{"formula": "reaction star-C4* → CCC* + C* on Al/Rh-terminated RhAl(110)", "case": "star-C4: three bare carbon atoms around a fourth", "xc": "harmonic transition-state theory on r²SCAN+rVV10//rev-vdW-DF2", "remark": "the same calculation in rev-vdW-DF2 missed its lab check on barriers", "log10 of the forward rate constant in s⁻¹ at 200 °C": 5.0, "log10 of the forward rate constant in s⁻¹ at 300 °C": 6.5, "log10 of the forward rate constant in s⁻¹ at 400 °C": 7.6, "common logarithm of the rate constant of the back reaction in s⁻¹ per site, at 300 °C and unit coverages": 0.0}
{"formula": "reaction Rh(EtCp)(chd)* → Rh(cyclo[CH2CHCHCHCHCH])(EtCp)* + H* on Rh(211)", "case": "chd: 1,3-cyclohexadiene", "xc": "harmonic transition-state theory on rev-vdW-DF2", "remark": "this method missed its lab check on barriers; further bonds break past the saddle", "log10 of the forward rate constant in s⁻¹ at 200 °C": 8.8, "log10 of the forward rate constant in s⁻¹ at 300 °C": 9.6, "log10 of the forward rate constant in s⁻¹ at 400 °C": 10.2, "reactive sticking coefficient at 300 °C (log10)": 0.0}
{"formula": "CH₃CH(CH₃)O* + N₂H₄* → CH₃CH(CH₃)OH* + NH₂NH* on TiN(100) (N/Ti termination)", "xc": "harmonic transition-state theory on RPBE//rev-vdW-DF2", "remark": "a lower minimum lies just before the saddle", "common logarithm of the rate constant of the forward reaction in s⁻¹ per site, at 200 °C and unit coverages": 7.1, "common logarithm of the rate constant of the forward reaction in s⁻¹ per site, at 300 °C and unit coverages": 7.9, "common logarithm of the rate constant of the forward reaction in s⁻¹ per site, at 400 °C and unit coverages": 8.5}
{"formula": "reaction RuO(tmm)* → RuO* + tmm* on Ru(0001)", "case": "tmm: trimethylenemethane", "xc": "harmonic transition-state theory on r²SCAN+rVV10//rev-vdW-DF2", "remark": "the same calculation in rev-vdW-DF2 missed its lab check on barriers", "log10 of the forward rate constant in s⁻¹ at 200 °C": 3.6, "log10 of the forward rate constant in s⁻¹ at 300 °C": 5.3, "log10 of the forward rate constant in s⁻¹ at 400 °C": 6.6, "common logarithm of the rate constant of the back reaction in s⁻¹ per site, at 300 °C and unit coverages": 6.6}